Simulation summary

Within ωB97X-D3(BJ), gaseous SnMe⁺ (singlet, cation of: methyltin) is found to have a Sn–C distance of 2.110 Å.